Calculated properties

PBEsol run on SrAu2GeSn [Imm2] finished: Debye temperature from elastic constants = 177.4 K
HSE06 run on NiZnGa [Amm2] finished: formation energy = -0.30 eV per atom